DFT results

Q: What does r2SCAN+rVV10 give for the band of the umbrella of CH3 bonded to C (mixed with the wag of CH2 bonded to C and N; 2 modes per cell) at the reacting site before the step O-H* + (O)2Hf(NEtMe)2* → (O)3Hf(NEtMe)* + HNEtMe (earlier: Hf(NEtMe)4 binds at O-H and loses NEtMe as HNEtMe, then the grafted group loses NEtMe as HNEtMe to another O-H) on a-SiO2 (4.1 OH/nm²) (cell covering 1.5 square nanometres) (remark: one small patch, and a learned potential made the glass)?
A: The proportion of the band due to the named motion is 74 %.